GeSeSnTe, isolated sheet, uniaxial strain εyy = +0.8%, y in-plane and ⊥ shortest lattice vector by PBE (remark: doubtful) → VBM depth below vacuum 3.89 eV
copper tungsten sulfide (Cu2WS4), isolated sheet, biaxially strained in plane by +2% by PBEsol → VBM depth below vacuum 5.74 eV
S4SnZr, isolated sheet, uniaxial strain εyy = +3%, y in-plane and ⊥ shortest lattice vector by PBE → VBM depth below vacuum 6.55 eV
HfSSe, isolated sheet by PBE → VBM depth below vacuum 5.68 eV
SeTeW, isolated sheet, biaxially strained in plane by -1% by r2SCAN+D3(BJ) (remark: doubtful) → VBM depth below vacuum 5.46 eV
cadmium iodide (CdI2), isolated sheet, biaxially strained in plane by +0.8% by PBEsol → VBM depth below vacuum 6.35 eV
BiGeSbTe4, isolated sheet, uniaxial strain εyy = -2%, y in-plane and ⊥ shortest lattice vector by HSE06 (remark: doubtful) → VBM depth below vacuum 5.38 eV
tin monoxide (SnO), isolated sheet by PW91 → VBM depth below vacuum 5.08 eV
molybdenum ditelluride (MoTe2), isolated sheet by PBEsol → VBM depth below vacuum 4.94 eV
BiSbTe3, isolated sheet by HSE06@PBE → VBM depth below vacuum 5.41 eV
Ga4SSeTe2, isolated sheet, biaxially strained in plane by +2.4% by LDA (remark: doubtful) → VBM depth below vacuum 5.64 eV
In2Te3, sheet by PBEsol → VBM depth below vacuum 4.85 eV
GeSbSe4Y, isolated sheet, cell parameters taken from GeBiSbSe4 by HSE06@PBE → VBM depth below vacuum 6.12 eV
S8Sn3Zr, isolated sheet, uniaxial strain εyy = +0.75%, y in-plane and ⊥ shortest lattice vector by LDA → VBM depth below vacuum 6.77 eV
Bi2Br3I3, isolated sheet, uniaxial strain εyy = +2.4%, y in-plane and ⊥ shortest lattice vector by PBE (remark: doubtful) → VBM depth below vacuum 6.78 eV
HfOSe, isolated sheet, biaxially strained in plane by +2% by PBEsol (remark: doubtful) → VBM depth below vacuum 3.74 eV
InGaTe2, sheet by PBE (remark: doubtful) → VBM depth below vacuum 5.33 eV
AlNbAs2Br2, sheet, -0.8% biaxial strain in its plane by PBE (remark: doubtful) → VBM depth below vacuum 5.34 eV
CdBr2, sheet by LDA → VBM depth below vacuum 7.43 eV
As3GaIn2Se6Te3, isolated sheet, cell parameters taken from Sb3In2GaSe6Te3 by PBE (remark: doubtful) → VBM depth below vacuum 4.95 eV
aluminum nitride (AlN), isolated sheet, uniaxial strain εxx = -1.6%, x ∥ shortest lattice vector by PBE0@PBE → VBM depth below vacuum 6.62 eV
AsSbSe2Te, isolated sheet by r2SCAN (remark: doubtful) → VBM depth below vacuum 5.57 eV
tin diselenide (SnSe2), isolated sheet, cell parameters taken from SnS2 by HSEsol → VBM depth below vacuum 6.05 eV
ScInSe2Te, sheet by PW91 (remark: doubtful) → VBM depth below vacuum 5.12 eV